First-principles data

We ran DFT (r2SCAN) on Cr3SnS3 (space group No. 8) and found that its volume is 18.4 Å³/atom. We ran DFT (r2SCAN) on Ga2AlB3 (space group No. 2) and found that its volume is 11.9 Å³/atom.